Computed values

Compound & Space group & System & Functional & Remark & Result \\
\hline
AlN & P63mc & ordered alloy with Sn on 1 of 8 Al sites, wurtzite structure, neutral Al7SnN8 cell of symmetry P3m1, in tension along [0001], other stresses relaxed & r2SCAN meta-GGA & run without spin, though a magnetic state lies lower at the highest stress & elastic strain energy per atom under a tensile strain of 11.9% 136.9 meV per atom; elastic strain energy per atom under a tensile strain of 12.5% 149.5 meV per atom \\
GaAs & F-43m & ordered alloy with Cd on 1 of 8 Ga sites, neutral Ga7CdAs8 cell of symmetry F-43m, in tension along [111], other stresses relaxed & r2SCAN meta-GGA & - & elastic strain energy per atom under a tensile strain of 15% 144.3 meV per atom; elastic strain energy per atom under a tensile strain of 16.2% 164.6 meV per atom; elastic strain energy per atom under a tensile strain of 17.5% 183.6 meV per atom \\
hexagonal zinc oxide (ZnO) & P6$_{3}$mc, #186 & wurtzite-type, sheared along [0001] on (10$\bar{1}$0) with the remaining stresses relaxed to zero & r2SCAN meta-GGA & - & stored elastic energy under 21% shear deformation 62.3 meV per atom; stored elastic energy under 24.5% shear deformation 84.8 meV per atom; stored elastic energy under 28% shear deformation 110.1 meV per atom \\
silicon (Si) & Fd$\bar{3}$m, #227 & ordered substitutional alloy with Mg occupying 1/16 of the Si sites, Si$_{15}$Mg (F$\bar{4}$3m), uncharged cell, pure shear stress on (111) along [11$\bar{2}$], other stresses zero & r2SCAN meta-GGA & - & stored elastic energy under 21% shear deformation 85.6 meV per atom; stored elastic energy under 24.5% shear deformation 111.7 meV per atom; stored elastic energy under 28% shear deformation 140.0 meV per atom; stored elastic energy under 31.5% shear deformation 168.6 meV per atom; stored elastic energy under 35% shear deformation 196.6 meV per atom; stored elastic energy under 38.5% shear deformation 224.6 meV per atom \\
cubic tantalum (Ta) & Im$\bar{3}$m, #229 & compression ∥ [100], all other σ$_{ij}$ = 0 & r2SCAN meta-GGA & - & deformation energy (6.2% compressive strain) 32.0 meV per atom; deformation energy (6.5% compressive strain) 34.1 meV per atom; deformation energy (7% compressive strain) 38.1 meV per atom; deformation energy (8% compressive strain) 46.6 meV per atom; deformation energy (10% compressive strain) 69.6 meV per atom \\
MoSi2 & I4/mmm & C11b structure, in uniaxial strain normal to (110), lateral lattice held & r2SCAN meta-GGA & past the first instability in r2SCAN & elastic strain energy per atom under a tensile strain of 12% 205.4 meV per atom; elastic strain energy per atom under a tensile strain of 15% 295.8 meV per atom; elastic strain energy per atom under a tensile strain of 18% 392.7 meV per atom; elastic strain energy per atom under a tensile strain of 21% 492.8 meV per atom; elastic strain energy per atom under a tensile strain of 24% 593.5 meV per atom; elastic strain energy per atom under a tensile strain of 27% 692.6 meV per atom \\
LiTaO3 & R3c & LiNbO3-type structure, in compression along [10-10], other stresses relaxed & r2SCAN meta-GGA & - & deformation energy (12% compressive strain) 121.2 meV per atom; deformation energy (14% compressive strain) 168.6 meV per atom; deformation energy (16% compressive strain) 225.2 meV per atom \\
tetragonal tungsten disilicide (WSi$_{2}$) & I4/mmm, #139 & C11b-type, sheared along [100] on the (011) plane, remaining stresses relaxed to zero & r2SCAN meta-GGA & past the first instability in r2SCAN & stored elastic energy under 17.5% shear deformation 247.3 meV per atom; stored elastic energy under 19.2% shear deformation 287.8 meV per atom; stored elastic energy under 21% shear deformation 325.6 meV per atom \\
cubic silicon carbide (SiC) & F$\bar{4}$3m, #216 & tensile axis ∥ [110], all other σ$_{ij}$ = 0 & r2SCAN meta-GGA & - & elastic strain energy per atom under a tensile strain of 1% 1.5 meV per atom; elastic strain energy per atom under a tensile strain of 2.5% 9.4 meV per atom; elastic strain energy per atom under a tensile strain of 5% 35.7 meV per atom; elastic strain energy per atom under a tensile strain of 7.5% 76.4 meV per atom; elastic strain energy per atom under a tensile strain of 10% 128.9 meV per atom; elastic strain energy per atom under a tensile strain of 12.5% 191.0 meV per atom \\
cubic magnesium oxide (MgO) & Fm$\bar{3}$m, #225 & under (111)[11$\bar{2}$] shear, all other stress components relaxed & r2SCAN meta-GGA & past the first instability in r2SCAN & stored elastic energy under 21% shear deformation 153.7 meV per atom; stored elastic energy under 24.5% shear deformation 203.5 meV per atom; stored elastic energy under 28% shear deformation 257.6 meV per atom; stored elastic energy under 31.5% shear deformation 314.3 meV per atom; stored elastic energy under 35% shear deformation 373.5 meV per atom; stored elastic energy under 38.5% shear deformation 433.3 meV per atom \\
Si3N4 & P63/m & β-Si3N4-type structure, in compression along [10-10], other stresses relaxed & r2SCAN meta-GGA & - & deformation energy (12% compressive strain) 145.9 meV per atom; deformation energy (13% compressive strain) 167.8 meV per atom; deformation energy (14% compressive strain) 187.6 meV per atom \\
cubic copper (Cu) & Fm$\bar{3}$m, #225 & compression ∥ [100], all other σ$_{ij}$ = 0 & r2SCAN meta-GGA & - & deformation energy (8% compressive strain) 14.1 meV per atom; deformation energy (8.3% compressive strain) 15.0 meV per atom; deformation energy (8.6% compressive strain) 15.9 meV per atom; deformation energy (10% compressive strain) 19.7 meV per atom; deformation energy (12% compressive strain) 25.1 meV per atom \\
Mo & Im-3m & in tension along [211], other stresses relaxed & r2SCAN meta-GGA & - & elastic strain energy per atom under a tensile strain of 1% 1.4 meV per atom; elastic strain energy per atom under a tensile strain of 2.5% 8.5 meV per atom; elastic strain energy per atom under a tensile strain of 5% 32.4 meV per atom; elastic strain energy per atom under a tensile strain of 7.5% 68.5 meV per atom; elastic strain energy per atom under a tensile strain of 10% 113.7 meV per atom; elastic strain energy per atom under a tensile strain of 12.5% 164.8 meV per atom \\
cubic cobalt disilicide (CoSi$_{2}$) & Fm$\bar{3}$m, #225 & fluorite structure, uniaxial tension along [111], all other stress components relaxed & r2SCAN meta-GGA & the structure may change to another form before the highest stress & elastic strain energy per atom under a tensile strain of 9.4% 62.9 meV per atom; elastic strain energy per atom under a tensile strain of 10% 68.9 meV per atom; elastic strain energy per atom under a tensile strain of 12.5% 95.8 meV per atom; elastic strain energy per atom under a tensile strain of 15% 131.1 meV per atom; elastic strain energy per atom under a tensile strain of 17.5% 174.0 meV per atom; elastic strain energy per atom under a tensile strain of 20% 223.3 meV per atom \\
TiN & Fm-3m & in tension along [210], other stresses relaxed & r2SCAN meta-GGA & - & elastic strain energy per atom under a tensile strain of 1% 1.5 meV per atom; elastic strain energy per atom under a tensile strain of 2.5% 9.0 meV per atom; elastic strain energy per atom under a tensile strain of 5% 33.1 meV per atom; elastic strain energy per atom under a tensile strain of 7.5% 68.9 meV per atom; elastic strain energy per atom under a tensile strain of 10% 113.1 meV per atom \\
hexagonal gallium nitride (GaN) & P6$_{3}$mc, #186 & hexagonal wurtzite, stretched by the same strain along both axes in (10$\bar{1}$0), thickness unconstrained & r2SCAN meta-GGA & past the first instability in r2SCAN & E$_{strain}$ at 14% biaxial strain 427.9 meV per atom; E$_{strain}$ at 16% biaxial strain 529.7 meV per atom; E$_{strain}$ at 18% biaxial strain 632.1 meV per atom; E$_{strain}$ at 20% biaxial strain 731.5 meV per atom \\